{"compound": "Bi₄O₄TeSe", "space_group": "Cmmm, No. 65", "method": "DFT-PBEsol", "mean distance from Te to its 20 nearest neighbours [Å]": 3.588}